{"formula": "V2C", "sg": "P-3m1", "xc": "DFT-r2SCAN", "modulus of rigidity (G) [GPa]": 102, "tensile modulus [GPa]": 267}
{"formula": "RuFeMn6", "sg": "R-3m", "xc": "DFT-r2SCAN", "modulus of rigidity (G) [GPa]": 64, "tensile modulus [GPa]": 160}
{"formula": "tungsten diboride", "sg": "Pmmn", "xc": "DFT-PBE", "modulus of rigidity (G) [GPa]": 239.6, "tensile modulus [GPa]": 571}
{"formula": "KBaAu3Sb2", "sg": "R-3m", "xc": "r2SCAN+rVV10", "modulus of rigidity (G) [GPa]": 13, "tensile modulus [GPa]": 35}
{"formula": "Cs2Rb3K4As3", "sg": "P-3m1", "xc": "r2SCAN+rVV10", "modulus of rigidity (G) [GPa]": 9.5, "tensile modulus [GPa]": 24.2}
{"formula": "Co2BaGe2", "sg": "I4/mmm", "xc": "DFT-r2SCAN", "modulus of rigidity (G) [GPa]": 45, "tensile modulus [GPa]": 111}
{"formula": "PbAu3Rb3Te", "sg": "R3m", "xc": "r2SCAN+rVV10", "modulus of rigidity (G) [GPa]": 10, "tensile modulus [GPa]": 26}
{"formula": "rock-salt thallium chloride", "xc": "r2SCAN+rVV10", "modulus of rigidity (G) [GPa]": 7, "tensile modulus [GPa]": 18, "measured": "TlCl (Pm-3m): shear modulus = 9.2 GPa, Young's modulus = 25 GPa"}